{"compound": "4H-SiC", "space_group": "P6_3mc", "system": "Mg_Si-B_C pair, 4H polytype, charge -2, spin 1/2, on the quasi-cubic site of C and the quasi-cubic site of Si, about C3v symmetry, nucleus: Mg with 3 C at 2.07 Å and 1 B at 2.21 Å, part of the defect, 2.21 Å from the atom with the most spin", "method": "r2SCAN on HSE06 geometries", "remark": "the isotropic part lacks core polarization", "isotropic HFCC of magnesium-25 [MHz]": -15.1, "anisotropic ²⁵Mg hyperfine coupling constant b (A∥ = a + 2b) [MHz]": -4.76}